Simulation summary

Calculations on monoclinic Pt-In compound Pt2In3 (space group C2/m) with HISS yield a mean density of states in a window of roughly ±0.4 eV centred on EF of 0.188 states/eV per atom.
Calculations on the point defect Ba(Rb) in orthorhombic rubidium copper trifluoride (space group Cmmm) (1 out of 6) with DFT-HSE06 (remark: doubtful: it relaxed to a cell whose proportions differ from the given one's by over 8%) yield a mean density of states in a window of roughly ±0.4 eV centred on EF of 0.192 states/eV per atom.